Simulation summary

Crystal & Symmetry & System & Theory & Effective mass of electrons [m₀] \\
\hline
ordered In$_{0.4}$Al$_{0.6}$As & R3m & +2% equibiaxial strain in (0001) & DFT (LDA) & 0.04 \\
GePb$_2$S$_2$Se & P3m1 & - & DFT-PBE & 0.20 \\